DFT results

formula; case; functional; remark; result
a parallel bilayer of MoS2 sliding from AbA BcB to AbA CaC stacking; under a vertical pressure of 4 GPa, sites lettered from the bottom, anions in capitals; rev-vdW-DF2; "not checked against measurements; sensitive to the choice of valence shells"; "sliding activation barrier Ea 39.53 meV per unit cell; sliding energy barrier per unit area 4.561 meV/Å^2; maximum interlayer shear stress 1253 MPa"
a bilayer of α-In2Se3-type Ga2Se3 (fourfold side up) on α-In2Se3-type Ga2Se3 (fourfold side down) sliding from AbBcA BaCcB to AbBcA CbAaC stacking; sites lettered from the bottom, anions in capitals; optB86b-vdW; "not checked against measurements; sensitive to the choice of valence shells; a change to the β form may be easier than sliding"; "sliding activation barrier Ea 18.26 meV per unit cell; sliding energy barrier per unit area 1.460 meV/Å^2"
a bilayer of α-In2Se3-type In2S3 (fourfold side down) on α-In2Se3-type In2S3 (fourfold side up) sliding from AcBbA BaAcB to AcBbA CbBaC stacking; sites lettered from the bottom, anions in capitals; r2SCAN+rVV10; "not checked against measurements; a layer's own planes slip at some shifts, so it may keep its form only by symmetry; a change to the β form may be easier than sliding"; "sliding barrier (out of AcBbA BaAcB stacking) 22.48 meV per unit cell; sliding barrier per area (out of AcBbA BaAcB stacking) 1.735 meV/Å²; sliding barrier (out of AcBbA CbBaC stacking) 17.20 meV per unit cell"
AP-stacked bilayer HfS2 along the sliding path from AbC AcB to AbC BaC; under 4 GPa of vertical compressive stress, atomic planes lettered upward, capitals mark anions; rev-vdW-DF2; "not checked against measurements; sensitive to the choice of valence shells"; "sliding activation barrier Ea 33.19 meV per unit cell; sliding energy barrier per unit area 2.929 meV/Å^2; maximum interlayer shear stress 703 MPa"
bilayer of α-In2Se3 (fourfold side down) sliding from AbBcA BcCaB to AbBcA CaAbC stacking; anion positions in capital letters, lowest atomic plane first; r2SCAN+rVV10; "not checked against measurements; rough, as the gap is nearly or fully closed; a layer's own planes slip at some shifts, so it may keep its form only by symmetry; a change to the β form may be easier than sliding"; "sliding barrier (out of AbBcA BcCaB stacking) 21.91 meV per unit cell; sliding barrier per area (out of AbBcA BcCaB stacking) 1.560 meV/Å²; sliding barrier (out of AbBcA CaAbC stacking) 19.58 meV per unit cell"
AP-stacked bilayer PtS2 along the sliding path from AbC AcB to AbC BaC; under 8 GPa of vertical compressive stress, atomic planes lettered upward, capitals mark anions; rev-vdW-DF2; "not checked against measurements; sensitive to the choice of valence shells"; "sliding activation barrier Ea 82.65 meV per unit cell; sliding energy barrier per unit area 7.587 meV/Å^2; maximum interlayer shear stress 1832 MPa"
parallel HfSe2-on-ZrSe2 bilayer undergoing a sliding-induced stacking transition from AbC AbC to AbC BcA; stacking sequence read from the bottom up, capital letters denote anions, lattice-matched by strain; r2SCAN+rVV10; not checked against measurements; "sliding barrier (out of AbC AbC stacking) 29.99 meV per unit cell; sliding barrier per area (out of AbC AbC stacking) 2.438 meV/Å²; sliding barrier (out of AbC BcA stacking) 3.98 meV per unit cell; peak interlayer shear stress (out of AbC AbC stacking) 454 MPa"
AP-stacked bilayer SnS2 along the sliding path from AbC AcB to AbC BaC; under 2 GPa of vertical compressive stress, atomic planes lettered upward, capitals mark anions; optB86b-vdW; "not checked against measurements; sensitive to the choice of valence shells"; "sliding activation barrier Ea 38.61 meV per unit cell; sliding energy barrier per unit area 3.311 meV/Å^2; maximum interlayer shear stress 784 MPa"
a parallel bilayer of PtSe2 sliding from AbC AbC to AbC BcA stacking; sites lettered from the bottom, anions in capitals; LDA; "not checked against measurements; rough, as the gap is nearly or fully closed"; "sliding barrier (out of AbC AbC stacking) 104.26 meV per unit cell; sliding barrier per area (out of AbC AbC stacking) 8.897 meV/Å²; sliding barrier (out of AbC BcA stacking) 5.05 meV per unit cell; peak interlayer shear stress (out of AbC AbC stacking) 2034 MPa"
AP-stacked bilayer HfSe2 along the sliding path from AbC AcB to AbC BaC; under 2 GPa of vertical compressive stress, atomic planes lettered upward, capitals mark anions; optB86b-vdW; "not checked against measurements; sensitive to the choice of valence shells"; "sliding activation barrier Ea 25.10 meV per unit cell; sliding energy barrier per unit area 2.085 meV/Å^2; maximum interlayer shear stress 486 MPa"
antiparallel bilayer of boron phosphide on MoS2 sliding from AbA Ba to AbA Cb stacking; stacking sequence read from the bottom up, capital letters denote anions, lattice-matched by strain; r2SCAN+rVV10; not checked against measurements; "sliding barrier (out of AbA Cb stacking) 25.64 meV per unit cell; sliding barrier per area (out of AbA Cb stacking) 2.918 meV/Å²; sliding barrier (out of AbA Ba stacking) 0.26 meV per unit cell; peak interlayer shear stress (out of AbA Cb stacking) 534 MPa"
a parallel bilayer of WSe2 sliding from AbA BcB to AbA CaC stacking; under a vertical pressure of 1 GPa, sites lettered from the bottom, anions in capitals; rev-vdW-DF2; "not checked against measurements; sensitive to the choice of valence shells"; "sliding activation barrier Ea 23.07 meV per unit cell; sliding energy barrier per unit area 2.448 meV/Å^2; maximum interlayer shear stress 648 MPa"